First-principles data

vdW-DF-cx run on Bi1 Rh1 Se1(001) slab (P2_13), 9.4 Å film (remark: doubtful: it includes the strain energy of another functional's geometry) finished: γ_surf = 1.06 J/m²
RS-DDH run on CsReF8 (P4/nmm), K substituting for Cs, 1 in 4 finished: calculated widest DOS gap near the Fermi level E_F = 6.403 eV, calculated E_LUMO − E_HOMO = 6.403 eV
GGA-PBEsol run on Fe2 Ge3 (P-4c2), Bi(Ge) defect (5-fold site), 1 in 24 (remark: doubtful) finished: substitutional energy = 2.08 eV
GGA-PBEsol run on Fe1 Ga5 (I4/mcm) finished: DOS near E_F (about ±0.4 eV) = 0.590 states/eV per atom, spin polarization around the Fermi energy = -25.25 %, highest spin moment of any atom = 0.691 Bohr magnetons
HSE run on Hf1 Te6 Ti2, 2D slab finished: calculated E_LUMO − E_HOMO = 0.000 eV
HSE run on Sc5 Si6 (P2/m), Mg(Sc) defect (site 2 of 3), 1 in 20 finished: DOS near E_F (about ±0.4 eV) = 0.326 states/eV per atom
PET-OMat-S (machine-learned potential) run on Au2 Ca1 Ge1 Si1 (Fmm2) finished: alloy formation enthalpy from the I4/mmm parent compounds CaAu2Ge2 and CaAu2Si2 = -1.876 meV atom⁻¹
PET-OMat-S (machine-learned potential) run on Br6 K2 Ru1(110) slab (C2/m), 11.7 Å film finished: γ_surf = 0.04 J/m²